- Li₂AuIn [F4̄3m, no. 216]: LAK (remark: not checked against measurements) ρλ at constant λ 9.80 ×10⁻¹⁶ Ω m²